First-principles data

We ran PBEsol on r2SCAN geometries on solute Fe atoms in tetragonal Nb4N3 (I4/mmm, #139) (chemical-potential range limited by precipitation of the pure elements or by vacancies forming spontaneously, without other compounds as competing phases) (remark: the same calculation in r2SCAN missed its lab check) and found that its activation energy for Nb-vacancy-mediated diffusion at equilibrium under Nb-rich conditions, referenced to the most stable site is 5.35 eV and its equilibrium activation energy for diffusion by the Nb vacancy mechanism, relative to its most stable site (N-rich limit) is 3.32 eV. We ran optB86b-vdW on r2SCAN geometries on solute Na atoms in hexagonal NbN (niobium mononitride) (P-6m2, #187) (chemical-potential range limited by precipitation of the pure elements or by vacancies forming spontaneously, without other compounds as competing phases) (remark: the same calculation in r2SCAN missed its lab check; a structure wasn't relaxed in its final electronic state; this route is in doubt) and found that its activation energy for Nb-vacancy-mediated diffusion at equilibrium under Nb-rich conditions, referenced to the most stable site is 5.66 eV and its equilibrium activation energy for diffusion by the Nb vacancy mechanism, relative to its most stable site (N-rich limit) is 2.98 eV. We ran DFT (r2SCAN) on solute Sn atoms in trigonal Nb2N (diniobium nitride) (P-31m, #162) (chemical-potential range limited by precipitation of the pure elements or by vacancies forming spontaneously, without other compounds as competing phases) (remark: this method missed its lab check; this route is in doubt) and found that its activation energy for Nb-vacancy-mediated diffusion at equilibrium under Nb-rich conditions, referenced to the most stable site is 5.79 eV and its equilibrium activation energy for diffusion by the Nb vacancy mechanism, relative to its most stable site (N-rich limit) is 4.22 eV.